Task: estimate the r²SCAN shifted to the HSE06 gap result for MgNa2P2O7 in R32, No. 155.
Answer: refractive index perpendicular to the c axis at 589 nm 1.51 and c-axis refractive index at 589 nm 1.50

Task: estimate the r²SCAN+rVV10 shifted to the HSE06 gap result for C6H13NO4 in P2/c, No. 13.
Answer: index of refraction at 589 nm along a principal axis tilted 31° from a 1.44, refractive index along the b axis at 589 nm 1.52 and principal index of refraction at λ = 589 nm with vibration direction 59° from c 1.58

Q: What does r²SCAN+rVV10 shifted to the HSE06 gap give for C6H10N8O5 in P-1, No. 2?
A: The refractive index at 589 nm nearly normal to the bc plane is 1.48, the principal index of refraction at λ = 589 nm with vibration direction 14° from c is 1.86 and the refractive index at 589 nm for light polarized at 18° to b is 1.89.

Q: What does r²SCAN+rVV10 shifted to the HSE06 gap give for PaLiSb2S6 in R3, No. 146?
A: The refractive index perpendicular to the c axis at 589 nm is 3.24 and the c-axis refractive index at 589 nm is 3.13.

Q: What does r²SCAN+rVV10 shifted to the HSE06 gap give for SrEuGeSe4 in Ama2?
A: The refractive index n_a at 589 nm is 2.52, the refractive index along the b axis at 589 nm is 2.57 and the c-axis refractive index at 589 nm is 2.65.

Task: estimate the r²SCAN shifted to the HSE06 gap result for RbHfF5 in Cmce.
Answer: refractive index n_a at 589 nm 1.54, refractive index along the b axis at 589 nm 1.51 and c-axis refractive index at 589 nm 1.51

Task: estimate the r²SCAN shifted to the HSE06 gap result for ZrSnB2O6 in R-3, No. 148.
Answer: refractive index perpendicular to the c axis at 589 nm 2.09 and c-axis refractive index at 589 nm 2.02

Task: estimate the r²SCAN+rVV10 shifted to the HSE06 gap result for ThI2Br2 in C2/m, No. 12.
Answer: principal index of refraction at λ = 589 nm with vibration direction 6° from c 2.08, refractive index at 589 nm nearly normal to the bc plane 2.14 and refractive index along the b axis at 589 nm 2.27

Task: estimate the r²SCAN+U shifted to the HSE06 gap result for WNiMg2O6 in R3, No. 146.
Answer: refractive index perpendicular to the c axis at 589 nm 2.16 and c-axis refractive index at 589 nm 2.17

Task: estimate the r²SCAN+rVV10 shifted to the HSE06 gap result for AlHg2CuTe4 in Pmn2_1, No. 31.
Answer: refractive index n_a at 589 nm 3.74, refractive index along the b axis at 589 nm 3.78 and c-axis refractive index at 589 nm 3.58

Task: estimate the r²SCAN+U shifted to the HSE06 gap result for MnFe2(PO4)2·2H2O in P-1.
Answer: refractive index at 589 nm for light polarized at 32° to b 1.73, index of refraction at 589 nm along a principal axis tilted 43° from a 1.75 and refractive index at 589 nm for light polarized at 61° to b 1.76

Task: estimate the r²SCAN shifted to the HSE06 gap result for Mg3B7O13S in I-4c2, No. 120.
Answer: refractive index perpendicular to the c axis at 589 nm 1.82 and c-axis refractive index at 589 nm 1.79

Q: What does r²SCAN+rVV10 shifted to the HSE06 gap give for ZnK3CsSb2 in P6_3/mmc, No. 194?
A: The refractive index perpendicular to the c axis at 589 nm is 2.62 and the c-axis refractive index at 589 nm is 3.80.

Q: What does r²SCAN+rVV10 shifted to the HSE06 gap give for ZrIn2S3 in P2_1/m, No. 11?
A: The principal index of refraction at λ = 589 nm with vibration direction 36° from c is 3.99, the index of refraction at 589 nm along a principal axis tilted 26° from a is 3.71 and the refractive index along the b axis at 589 nm is 4.25.

Task: estimate the r²SCAN shifted to the HSE06 gap result for Zn2P2S7 in C2, No. 5.
Answer: index of refraction at 589 nm along a principal axis tilted 27° from a 2.42, refractive index along the b axis at 589 nm 2.43 and principal index of refraction at λ = 589 nm with vibration direction 11° from c 2.48

Task: estimate the r²SCAN+rVV10 shifted to the HSE06 gap result for C6H14MgN8O14 in P-1, No. 2.
Answer: refractive index at 589 nm for light polarized at 35° to b 1.48, index of refraction at 589 nm along a principal axis tilted 38° from a 1.97 and principal index of refraction at λ = 589 nm with vibration direction 18° from c 2.02